Simulation summary

ordered Mg0.6Hg0.4S [I-4m2], fixed Mg3Hg2Se5 cell by r2SCAN meta-GGA → elastic-constant Debye temperature T_D 249.7 K
Y2InGaC2O2 [P3m1] by DFT (PBEsol) → elastic-constant Debye temperature T_D 493.7 K
ordered CdSe0.5Te0.5 [Pmn21] by DFT-LDA → elastic-constant Debye temperature T_D 175.9 K
magnesium beryllium manganese telluride MgBeMn2Te4 [Cm] by DFT (PBEsol) → elastic-constant Debye temperature T_D 183.1 K
intermetallic Co6Ga5Al [Cmmm] by DFT (PBEsol) → elastic-constant Debye temperature T_D 456.3 K
plutonium monosulphide (PuS) [P63/mmc], starting from the NiAs-type structure by SevenNet-0 (machine-learned potential) (remark: doubtful: it relaxed to a cell whose proportions differ from the given one's by over 8%) → elastic-constant Debye temperature T_D 194.7 K
niobium vanadium antimonide NbV2Sb [Ama2] by DFT (PBEsol) → elastic-constant Debye temperature T_D 426.6 K
Mg5BeSSe5 [R3] by DFT (PBEsol) → elastic-constant Debye temperature T_D 274.0 K